Computed values

crystal & case & theory & remark & result \\
\hline
α-quartz SiO2(10-10) carrying 7.6 nm⁻² of vicinal silanols & surface O atom (bonded to H and Si, and to Al of the adsorbate; donating an H bond to O; 0.1 Å below the adsorbate-free surface's top heavy atom) beside intact adsorbed AlCl3, surface coverage 0.76 nm⁻² & HSE06 ΔSCF on r2SCAN+rVV10 geometries & its lab check passed, but had no case like this & O 1s binding energy (referenced to the vacuum level of the adsorbate-free surface, calibrated to one measured line) 539.43 eV; O 1s binding energy shift relative to the substrate peak 1.34 eV \\
hydroxylated α-Al2O3(0001), with 15.3 bridging OH per nm² & surface O atom (bonded to 2 Al, and to B of the adsorbate; 0.1 Å below the adsorbate-free surface's top heavy atom; one of 2 alike) beside the adsorbed product of the step O-H* + O-BCl2* → (O)2BCl* + HCl (earlier: BCl3 binds at O-H and loses Cl as HCl), coverage 0.73 per nm² & r2SCAN ΔSCF on r2SCAN+rVV10 geometries & its lab check passed, but had no case like this; the product may have lower forms & O 1s binding energy (referenced to the vacuum level of the adsorbate-free surface, calibrated to one measured line) 534.84 eV; O 1s binding energy shift relative to the substrate peak 0.60 eV; O 1s initial-state shift vs. the substrate line 0.13 eV; relaxation contribution to the O 1s chemical shift with respect to the substrate peak 0.47 eV \\
bare monoclinic-phase HfO2 (-111) substrate & surface O atom (bonded to 2 Hf, and to C of the adsorbate; level with the adsorbate-free surface's top heavy atom) beside intact adsorbed CF3COOH, surface coverage 0.76 nm⁻² & PBEsol ΔSCF on r2SCAN+rVV10 geometries & its lab check passed, but had no case like this; at best metastable, as a reacted form is lower; a bond of the surface opens & O 1s binding energy (referenced to the vacuum level of the adsorbate-free surface, calibrated to one measured line) 537.20 eV; O 1s binding energy shift relative to the substrate peak 1.55 eV \\
hydroxylated m-ZrO2(-111) slab with 4.5 bridge-bonded OH per nm² of surface & surface O atom (bonded to H and Zr; accepting an H bond from O; 0.3 Å above the adsorbate-free surface's top heavy atom) beside intact adsorbed H2O, surface coverage 0.75 nm⁻² & HSE06 ΔSCF on r2SCAN+rVV10 geometries & its lab check passed, but had no case like this; a bond of the surface opens & O 1s binding energy (referenced to the vacuum level of the adsorbate-free surface, calibrated to one measured line) 535.88 eV; O 1s binding energy shift relative to the substrate peak 1.25 eV \\
surface-hydroxylated anatase TiO2(001) (4.7 OH_t/nm²) & surface O atom (bonded to 2 Ti, and to Mo of the adsorbate; 1.1 Å below the adsorbate-free surface's top heavy atom) beside the adsorbed product of the step O-H* + MoO2Cl2 → O-MoO2Cl* + HCl, surface coverage 0.78 nm⁻² & r2SCAN ΔSCF on r2SCAN+rVV10 geometries & its lab check passed, but had no case like this; the real surface's full reconstruction is left out; the product may have lower forms & O 1s binding energy (referenced to the vacuum level of the adsorbate-free surface, calibrated to one measured line) 536.09 eV; O 1s binding energy shift relative to the substrate peak 0.44 eV; O 1s initial-state shift vs. the substrate line 0.25 eV; relaxation contribution to the O 1s chemical shift with respect to the substrate peak 0.19 eV \\
fluorinated w-ZnO(10-10), 11.9 F nm⁻² & surface O atom (bonded to 3 Zn, and to In of the adsorbate; 1.7 Å below the adsorbate-free surface's top heavy atom) beside reacted InMe3 (split into C2H6In (on F and O) and CH3 (on Zn)), surface coverage 0.75 nm⁻² & HSE06 ΔSCF on r2SCAN+rVV10 geometries & its lab check passed, but had no case like this; the surface is metastable, as it has a lower form; other products may be lower & O 1s binding energy (referenced to the vacuum level of the adsorbate-free surface, calibrated to one measured line) 537.10 eV; O 1s binding energy shift relative to the substrate peak -0.14 eV \\
clean β-Ga2O3(010) surface & O atom (bonded to H and C, and to Ga of the surface; donating an H bond to O) of intact adsorbed EtOH, surface coverage 0.73 nm⁻² & PBEsol ΔSCF on r2SCAN+rVV10 geometries & its lab check passed, but had no case like this; the surface is metastable, as it has a lower form & O 1s binding energy (referenced to the vacuum level of the adsorbate-free surface, calibrated to one measured line) 538.78 eV; O 1s binding energy shift relative to the substrate peak 2.35 eV \\